Crystal  Case  Method  Remark  Adsorption energy ΔE_ads of the unreacted species (more negative = more strongly bound) [eV]  E_rxn (non-interacting products minus non-interacting reactants) [eV]  Final-state energy relative to the separated reactants (products still adsorbed) [eV]  Desorption energy E_des of the volatile product [eV]
Cl/NH-terminated β-Si3N4(0001) (6.0 Cl/nm², 6.0 NH/nm²)  etch step (*N)SiCl3 + HCl(g) → *NH + SiCl4(g) (HCl breaking the last Si-N back bond; once the site has reacted with 2 HCl), 1.50 nm² surface cell  HSE06-D3(BJ)//r²SCAN+rVV10 with a CCSD(T) cluster correction  not checked against measurements; includes the strain of a crowded layer  -0.16  -0.87  -1.38  0.51